Calculated properties

CaSnTeO6 (#149) / TPSS / orientationally averaged effective hole mass (harmonic average) 3.673 m0
ZrAgCu (P-6m2) / MS-PBEl / cell volume per atom 17 Å^3/atom
K4H3F (#139) / DFT-r2SCAN / electron effective mass m* 0.81 m0
AlInGaBSbAs3 (#6) / LAK (remark: doubtful: it includes the strain energy of another functional's geometry) / enthalpy of formation -0.2 eV per atom